Calculated properties

At the DFT (r2SCAN) level, Co on B's site in BN (space group F-43m) (neutral, 2 unpaired electrons) (remark: rough, as its electronic state depends on the k-points; the force constants are rough) shows a Co self-force constant along the softest principal axis of 24.3 eV/Å², an intermediate principal on-site spring constant k_mid of cobalt of 38.9 eV/Å² and an on-site force constant of Co along the stiffest direction of 39.0 eV/Å².